DFT results

At the DFT-r2SCAN level, TiWO5 (Pm) (+2% biaxial strain in the (001) plane) (remark: doubtful) shows a mean electron mass of 0.81 electron masses.
At the rev-vdW-DF2 level, SnGe₄STe₄ (R3m, #160) (+1.5% uniaxial strain along [11-20], other dimensions held) shows a mean electron mass of 0.31 electron masses.
According to PBE+D3(BJ), CdPbO2 (P21/m) has a mean electron mass of 0.36 electron masses.
At the rev-vdW-DF2 level, B₂NP (P-6m2, #187) (at 3 GPa) shows a mean electron mass of 0.11 electron masses.
At the GLLB-SC level, Al₃B₄N₇ (Cm, #8) (at 6 GPa) shows a mean electron mass of 0.61 electron masses.
At the DFT-PBE level, GeSi₂N₄ (P2₁/m, #11) shows a mean electron mass of 0.42 electron masses.
At the rev-vdW-DF2 level, ZnSn₇O₈ (Cm, #8) (remark: doubtful: the k-points may have missed a band edge, or a crossing of bands) shows a mean electron mass of 0.48 electron masses.
According to SCAN, Zn₃MgO₄ (Pmm2, #25) (+0.75% biaxial strain in the (001) plane) has a mean electron mass of 0.24 electron masses.
At the DFT-PBE level, layered perovskite Ti₃La₂K₂O₁₀ (+0.8% biaxial strain in the (110) plane) shows a mean electron mass of 0.64 electron masses.
At the GLLB-SC level, elpasolite cesium sodium yttrium chloride shows a mean electron mass of 1.39 electron masses.
According to DFT (LDA), InB₇N₈ (Cmm2, #35) has a mean electron mass of 0.74 electron masses.
According to DFT-r2SCAN, tetragonal magnesium orthotitanate (-4.5% biaxial strain in the (001) plane) has a mean electron mass of 2.65 electron masses.
At the DFT-PBEsol level, AlInSb₂ (P-4m2, #115) (+1% biaxial strain in the (110) plane) shows a mean electron mass of 0.03 electron masses.
At the DFT-PBEsol level, SnHgMgGeO₆ (R3, #146) shows a mean electron mass of 0.21 electron masses.
According to r2SCAN+rVV10, MoWS₄ (P-6m2, #187) (+0.5% biaxial strain in the (0001) plane) has a mean electron mass of 0.64 electron masses.
According to DFT (LDA), t-zirconium dioxide (+3% uniaxial strain along [110]) has a mean electron mass of 0.73 electron masses.
According to DFT-r2SCAN, Al₂Ga₃InN₆ (Cm, #8) has a mean electron mass of 0.21 electron masses.
According to DFT-PBE, W₄Se₅Te₃ (P3m1, #156) (-2.25% uniaxial strain along [1-100]) (remark: doubtful: the gap is so narrow that the bands may be inverted) has a mean electron mass of 0.57 electron masses.
At the DFT-PBEsol level, CrInBr₃ (P2₁/c, #14) (remark: doubtful: the gap is so narrow that the bands may be inverted) shows a mean electron mass of 1.03 electron masses.
According to DFT-PBEsol, Ba2ZrPbO6 (P4/mmm) has a mean electron mass of 0.21 electron masses.
At the DFT (LDA) level, antimony triselenide (Pnma, #62) (+3% uniaxial strain along [010]) (remark: doubtful) shows a mean electron mass of 0.25 electron masses. In experiments on unstrained Sb2Se3 (Pnma), the electron mass is 2.2 m_e.
According to DFT-PBEsol, LiNaH₂ (P4/mmm, #123) has a mean electron mass of 0.45 electron masses.
According to DFT-PBEsol, RbGeBrI₂ (Cm, #8) has a mean electron mass of 0.24 electron masses.
According to DFT-PBE, SiGe (C2/c) (at 1.5 GPa) (remark: doubtful) has a mean electron mass of 0.27 electron masses.
At the DFT-r2SCAN level, SnSi₂O₆ (C222, #21) shows a mean electron mass of 0.62 electron masses.
According to DFT (LDA), ScGe₂SbTe₅ (P3m1, #156) (remark: doubtful) has a mean electron mass of 0.26 electron masses.
According to DFT-PBE, Cd₂SSe (R3m, #160) (+1.5% biaxial strain in the (0001) plane, other dimensions held) has a mean electron mass of 0.07 electron masses.
According to DFT-PBEsol, Sc2ReO5 (P4/n) (remark: doubtful) has a mean electron mass of 0.49 electron masses.
According to DFT (LDA), tin dioxide (P6₃/mmc, #194) has a mean electron mass of 0.27 electron masses. As measured, SnO2 (P42/mnm) has an electron mass of 0.3 m_e (density-of-states).
According to r2SCAN+rVV10, a 2D sheet of titanium dibromide (+1.2% uniaxial strain along a shortest lattice vector) (remark: doubtful: the gap is so narrow that the bands may be inverted) has a mean electron mass of 1.33 electron masses.
At the DFT-PBE level, GeHf₅N₈ (I-4, #82) shows a mean electron mass of 0.68 electron masses.
At the DFT-PBEsol level, GaIn₃O₆ (R3, #146) (+1.6% biaxial strain in the (10-10) plane) shows a mean electron mass of 0.15 electron masses.